Within DFT (r2SCAN), BaNbO2N (space group P4mm, tetragonal) is found to have a highest linear electro-optical (Pockels) coefficient of 18.8 pm/V, a largest EO figure of merit n³r of 236 pm/V and a max. EO figure of merit n³r/εr (εr parallel to the field) of 7.63 pm/V.

Within DFT (r2SCAN), RbSb(SO4)F2 (space group Pna21, orthorhombic) is found to have a highest linear electro-optical (Pockels) coefficient of 3.82 pm/V, a largest EO figure of merit n³r of 16.8 pm/V and a max. EO figure of merit n³r/εr (εr parallel to the field) of 1.38 pm/V.

CaZn2WN4 (space group Pmn21) was studied in DFT (r2SCAN), where its highest linear electro-optical (Pockels) coefficient equals 2.41 pm/V, its largest EO figure of merit n³r equals 33.7 pm/V and its max. EO figure of merit n³r/εr (εr parallel to the field) equals 2.69 pm/V.

half-Heusler TiCoAs was studied in DFT (r2SCAN), where its highest linear electro-optical (Pockels) coefficient equals 1.31 pm/V, its largest EO figure of merit n³r equals 96.8 pm/V, its max. EO figure of merit n³r/εr (εr parallel to the field) equals 3.44 pm/V and its refractive index equals 4.201.

Within r2SCAN and r2SCAN+rVV10, C3H5NO2SZn (space group P212121, orthorhombic) is found to have a highest linear electro-optical (Pockels) coefficient of 0.29 pm/V, a largest EO figure of merit n³r of 1.65 pm/V and a max. EO figure of merit n³r/εr (εr parallel to the field) of 0.34 pm/V.

Within r2SCAN and r2SCAN+rVV10, Ag2SiTe2Se (space group Cmc21, orthorhombic) is found to have a highest linear electro-optical (Pockels) coefficient of 6.93 pm/V, a largest EO figure of merit n³r of 220 pm/V and a max. EO figure of merit n³r/εr (εr parallel to the field) of 17.9 pm/V.

Within r2SCAN and r2SCAN+rVV10, ordered In0.875Al0.125P (space group F-43m, cubic) is found to have a highest linear electro-optical (Pockels) coefficient of 2.34 pm/V, a largest EO figure of merit n³r of 65.2 pm/V, a max. EO figure of merit n³r/εr (εr parallel to the field) of 5.43 pm/V and a refractive index of 3.034.

half-Heusler NbCoSn was studied in DFT (r2SCAN), where its highest linear electro-optical (Pockels) coefficient equals 2.28 pm/V, its largest EO figure of merit n³r equals 234 pm/V, its max. EO figure of merit n³r/εr (εr parallel to the field) equals 6.85 pm/V and its refractive index equals 4.682.

Within DFT (r2SCAN), BaP2O6 (space group P212121) is found to have a highest linear electro-optical (Pockels) coefficient of 0.13 pm/V, a largest EO figure of merit n³r of 0.57 pm/V and a max. EO figure of merit n³r/εr (εr parallel to the field) of 0.09 pm/V.

Within DFT (r2SCAN), Ag2GaAlO4 (space group I-4, tetragonal) is found to have a highest linear electro-optical (Pockels) coefficient of 9.61 pm/V, a largest EO figure of merit n³r of 84.7 pm/V and a max. EO figure of merit n³r/εr (εr parallel to the field) of 6.87 pm/V.

La3AsS6 (space group Cmc21) was studied in r2SCAN and r2SCAN+rVV10, where its highest linear electro-optical (Pockels) coefficient equals 14.3 pm/V, its largest EO figure of merit n³r equals 223 pm/V and its max. EO figure of merit n³r/εr (εr parallel to the field) equals 16.8 pm/V.

W2MoSe2S4 (space group P3m1, trigonal) was studied in r2SCAN and r2SCAN+rVV10, where its highest linear electro-optical (Pockels) coefficient equals 0.69 pm/V, its largest EO figure of merit n³r equals 7.92 pm/V and its max. EO figure of merit n³r/εr (εr parallel to the field) equals 1.55 pm/V.

GeB4O7 (space group Pmn21) was studied in DFT (r2SCAN), where its highest linear electro-optical (Pockels) coefficient equals 4.61 pm/V, its largest EO figure of merit n³r equals 30.0 pm/V and its max. EO figure of merit n³r/εr (εr parallel to the field) equals 2.90 pm/V.

ZnBe2S3 (space group Fdd2, orthorhombic) was studied in DFT (r2SCAN), where its highest linear electro-optical (Pockels) coefficient equals 0.54 pm/V, its largest EO figure of merit n³r equals 6.28 pm/V and its max. EO figure of merit n³r/εr (εr parallel to the field) equals 0.81 pm/V.

Within DFT (r2SCAN), Hf2(PO4)2(SO4) (space group Cc, monoclinic) is found to have a highest linear electro-optical (Pockels) coefficient of 1.06 pm/V, a largest EO figure of merit n³r of 4.69 pm/V and a max. EO figure of merit n³r/εr (εr parallel to the field) of 0.62 pm/V.

Within r2SCAN and r2SCAN+rVV10, MgCdSe2 (space group Cm) is found to have a highest linear electro-optical (Pockels) coefficient of 2.81 pm/V, a largest EO figure of merit n³r of 32.7 pm/V and a max. EO figure of merit n³r/εr (εr parallel to the field) of 4.09 pm/V.

KLiSO4 (space group P31c) was studied in DFT (r2SCAN), where its highest linear electro-optical (Pockels) coefficient equals 1.35 pm/V, its largest EO figure of merit n³r equals 4.38 pm/V and its max. EO figure of merit n³r/εr (εr parallel to the field) equals 0.84 pm/V.

Within r2SCAN and r2SCAN+rVV10, MgHgSn2P4 (space group I-4, tetragonal) is found to have a highest linear electro-optical (Pockels) coefficient of 4.29 pm/V, a largest EO figure of merit n³r of 146 pm/V and a max. EO figure of merit n³r/εr (εr parallel to the field) of 10.6 pm/V.

Zr3Ni4Bi4 (space group I-42m) was studied in DFT (r2SCAN), where its highest linear electro-optical (Pockels) coefficient equals 2.25 pm/V, its largest EO figure of merit n³r equals 206 pm/V and its max. EO figure of merit n³r/εr (εr parallel to the field) equals 8.41 pm/V.

SrAl12O19 (space group P63mc, hexagonal) was studied in DFT (r2SCAN), where its highest linear electro-optical (Pockels) coefficient equals 1.23 pm/V, its largest EO figure of merit n³r equals 6.61 pm/V and its max. EO figure of merit n³r/εr (εr parallel to the field) equals 0.53 pm/V.

Cu4TiS4 (space group I-42m, tetragonal) was studied in DFT (r2SCAN), where its highest linear electro-optical (Pockels) coefficient equals 5.36 pm/V, its largest EO figure of merit n³r equals 148 pm/V and its max. EO figure of merit n³r/εr (εr parallel to the field) equals 14.7 pm/V.

Within DFT (r2SCAN), SrCaB5O9Cl·H2O (space group P1) is found to have a highest linear electro-optical (Pockels) coefficient of 5.30 pm/V, a largest EO figure of merit n³r of 24.5 pm/V and a max. EO figure of merit n³r/εr (εr parallel to the field) of 1.80 pm/V.

CoSi3P3 (space group P21) was studied in DFT (r2SCAN), where its highest linear electro-optical (Pockels) coefficient equals 1.10 pm/V, its largest EO figure of merit n³r equals 69.8 pm/V and its max. EO figure of merit n³r/εr (εr parallel to the field) equals 3.53 pm/V.

Within r2SCAN and r2SCAN+rVV10, AgAlTeSe (space group Cc, monoclinic) is found to have a highest linear electro-optical (Pockels) coefficient of 4.58 pm/V, a largest EO figure of merit n³r of 84.9 pm/V and a max. EO figure of merit n³r/εr (εr parallel to the field) of 9.21 pm/V.